Computed values

## cinnabar (mercury sulfide)
HSE06+D3 results
remark: doubtful: two programs disagree under rev-vdW-DF2
m<sub>e</sub>*: 0.54 m0
measured: HgS (β, F-43m): electron mass = 0.028 m_e